Computed values

La/W co-doped tetragonal HfO2 (P42/nmc) with 6.25% La and 3.12% W on the cation sites, stress-free, one quasi-random Hf29La2WO64 cell / r2SCAN+rVV10 (remark: this method missed its lab check; the tetragonal cell is distorted, and is tetragonal only on average) / energy difference from the polar Pca2_1 phase, E − E(Pca2_1): 38.0 meV per formula unit
the reaction MoON* → MoN* + O* on Mo/N-terminated β-Mo2N(001) / rev-vdW-DF2 (remark: this method missed its lab check) / intrinsic activation energy of the surface step, from the adsorbed reactant: 1.22 eV